First-principles data

gas-phase formation of Sc(OH)3 and HCl from Sc(OH)2Cl and H2O by protonolysis; ωB97X-D3(BJ); H–Cl internuclear separation for the new bond in the second-listed product 1.28 angstrom; MBO of the newly formed H–Cl bond in product 2 0.99
monoclinic hafnium oxide, Sc-Sc pair (Sc_Hf–Sc_Hf), spin-1/2 center with charge -1 and roughly C1 symmetry; PBEsol on HSE06 geometries (remark: this charge is never the stable one); spin population summed over all Hf atoms -0.03 electrons; spin population summed over all O atoms 1.05 electrons; spin population summed over all Sc atoms -0.02 electrons
TiCl4_ads + H_ads → TiCl3_ads + HCl_ads on the Si-terminated C54-TiSi2(111) surface pre-covered by 17.6 hydrogen atoms per square nanometre, surface cell area 1.36 nm²; optB88-vdW//rev-vdW-DF2 (remark: the same calculation in rev-vdW-DF2 missed its lab check on clean surfaces' barriers; the layer has a lower arrangement that the search missed; the barrier may be too high, as the path starts above the reactants' lowest state; the surface itself rearranges; the layer rearranges into a higher form than its reference, and a lower one may exist; the search may have missed a lower arrangement of the layer; may include a further rebuilding of the surface; it binds differently on the clean surface); ΔE_TS relative to the clean surface (gas-phase reference for both) 1.01 eV
(0001) surface of β-Si3N4 terminated by NH2 (6.0 nm⁻²) and NH (6.0 nm⁻²), etch step (*N)2(*NH)SiCl + HF(g) → (*N)(*NH)SiClF + *NH (HF breaking the Si-N back bond (to *N)), 1.50 nm² surface cell; HSE06-D3(BJ)//r2SCAN+rVV10 with a CCSD(T) cluster correction (remark: r2SCAN+rVV10 missed its lab check on barriers; a higher saddle may lie on the way; the saddle covers only a later part of the step); E_act (adsorbed reactants → TS) 1.85 eV; relative TS energy (separated reactants = 0) 1.10 eV
Mg3CdTe4 [P-43m], interstitial Zn, an ordered alloy; DD-RSH-CAM (remark: a lower state may be missing; a further charge may be stable; this method missed its lab check); highest thermodynamically stable charge state 2 e; lowest stable charge state 0.00 e
O-vacancy defect near the interface of an amorphous Al2O3 film on amorphous SiO2, 6.1 Å into the amorphous SiO2 from interface 1, total charge 0, reaction: among the atoms of Si-Si + HF, a step that breaks F-H and forms Si-H and Si-F; hybrid DFT (HSE06) (remark: one path at one site in one model; may include a change elsewhere in the stack; the reactants have a lower arrangement; not checked against measurements); reaction energy, ΔE -4.19 eV
PbF2(s) [Fm-3m], etch reaction PbF2(s) + 2 HCOOH(g) → Pb(HCOO)2(g) + 2 HF(g); HSE06-D3(BJ)//r2SCAN+rVV10 (remark: only r2SCAN+rVV10 has a lab check's verdict); overall reaction energy per atom removed 2.04 eV
4H-silicon carbide, Be substitutional on C (Be_C), 4H polytype, charge +3, spin 1/2, on the quasi-cubic site of C, about C1 symmetry, nucleus: Si with 3 C at 1.84 to 1.93 Å and 1 Be at 2.37 Å, 3.15 Å from the atom with the most spin; r2SCAN on HSE06 geometries; Voronoi atomic spin population ρ 0.095 electrons